bismuth niobate [Cmc2₁], uniaxially strained by +1% along [100] by r²SCAN → CBM effective mass 0.89 mₑ
HgMnTe₂ [P3m1] by HSE06 (remark: not the ground state) → maximum local spin moment 4.492 μB